## SnZnO2 (P21/m)
r²SCAN+D3(BJ) results
atomic volume: 14.7 Å3/atom

## Ni2Ag2In5Bi (P3m1)
DFT (r2SCAN) results
a-axis length: 4.536 angstrom
cell length c: 11.87 angstrom
crystallographic density Dx: 8.759 g/cm^3
average nearest-neighbor distance ⟨dNN⟩: 2.764 angstrom